First-principles data

[r2SCAN+rVV10 and HSE06] MnSb2S4 (space group C2/m): electronic contribution to the dielectric constant = 7.41, ionic contribution to the dielectric constant = 15.4, real part of the refractive index = 2.72, optical birefringence = 0.594, electronic zero-frequency reflectivity R(0) = 0.214, electronic polarizability α_e = 28.8 Å³ per formula unit
[r2SCAN] BaSrPdF6 (space group Aea2): vibrational Helmholtz energy A_vib at 50 K = 41 meV atom⁻¹, vibrational Helmholtz energy A_vib at 100 K = 38 meV atom⁻¹, vibrational Helmholtz energy A_vib at 200 K = 21 meV atom⁻¹, vibrational Helmholtz energy A_vib at 298 K = -4 meV atom⁻¹, vibrational Helmholtz energy A_vib at 600 K = -125 meV atom⁻¹, vibrational Helmholtz energy A_vib at 1000 K = -343 meV atom⁻¹